optPBE-vdW gives CdP2 (R3m) a formation energy of 0.1 eV per atom.
DFT-PBEsol gives CsRbLi2SnO4 (P-1) a formation energy of -1.7 eV per atom.
DFT-r2SCAN gives TlCrF6 (R-3) a formation energy of -2.5 eV per atom.
PBEsol+D3(BJ) gives C6H14N4O4Se2 (P-1) (remark: doubtful: it includes the strain energy of another functional's geometry) a formation energy of -0.4 eV per atom.
PET-OMat-S (machine-learned potential) gives Mg3La3Pt2Pd (P-62m) a formation energy of -0.8 eV per atom.
DFT-r2SCAN predicts that NiVO4 (C2/m) has a formation energy of -1.9 eV per atom.
SevenNet-0 (machine-learned potential) predicts that IrCu15 (P-6m2) has a formation energy of 0.0 eV per atom.
DFT-PBEsol gives InNiF3 (Pm-3m) a formation energy of -1.6 eV per atom.
RPA@r²SCAN gives Ca2IrO4 (I4/mmm) a formation energy of -2.1 eV per atom.
PET-OMAD-S (machine-learned potential) gives Al5BNP3As2 (Pm) a formation energy of -0.4 eV per atom.
LAK predicts that Mg2ZrCu (I4/mmm) (remark: doubtful: it includes the strain energy of another functional's geometry) has a formation energy of -0.1 eV per atom.
DFT-r2SCAN gives ZrFeNi6 (P4/mmm) a formation energy of -0.2 eV per atom.